First-principles data

Within DFT-PBEsol, intermetallic TiTa2Nb2Ru5 in P4/mmm (at 5 GPa) is found to have a computed VBM–CBM gap of 0.00 eV.